Calculated properties

Ge₂Si (I-4m2), biaxially strained by +2% in the (110) plane, cell otherwise fixed by PBE0@PBE -> calculated minimum vertical band gap 1.659 eV
orthorhombic tridymite (silicon dioxide) (C222₁) by PBE -> lowest ω_opt(Γ) (< 0 if imaginary) 46.97 cm-1, direction-averaged optical dielectric constant 2.191; vs experiment: SiO2 (amorphous): electronic permittivity = 2.15 (high-frequency dielectric constant)
Zr₂SrBaO₆ (P4/mmm) by RPBE -> calculated band gap 3.33 eV
Mg₄Sb₂BrCl (P2/m) by PET-OMat-S (machine-learned potential) (remark: doubtful: the cells may differ in a second way, such as a distortion that only some of them made, so their differences needn't come from the stated change) -> formation enthalpy -0.82 eV per atom
AgW₃S₃ (P6₃/m) by LDA -> calculated band gap 0.00 eV
TaC (P63mc) by PET-MAD-S 1.6 (machine-learned potential) -> formation enthalpy -0.24 eV per atom; vs experiment: TaC (NaCl type, Fm-3m): formation enthalpy = -34.2 kcal/mol (298 K)
Li4NbO4 (I4/m) by r2SCAN (remark: doubtful: it includes the strain energy of another functional's geometry) -> formation enthalpy -2.29 eV per atom
Cd5Se2Te3 (I-4m2), at 3 GPa by bond-order (force field) -> V/N 29.3 Å3/atom